Computed values

Mg2Ni2Sn (space group C2/c, no. 15) by DFT-r2SCAN → Im ε_inter at ħω = 0.5 eV 41, Im ε_inter at ħω = 0.75 eV 48, Im ε_inter at ħω = 1 eV 37, Im ε_inter at ħω = 1.25 eV 32, Im ε_inter at ħω = 1.5 eV 24, Im ε_inter at ħω = 2 eV 20